First-principles data

HSE06 with independent particles predicts that corundum-type Mg$_{4}$Ta$_{2}$O$_{9}$ (wavelength: 653) has a HSE06 absorption coefficient at 653 nm of 0 per μm, an electronic contribution to the relative permittivity from HSE06 bands at the independent-particle level of 3.49 and a HSE06 Abbe number of 47.2.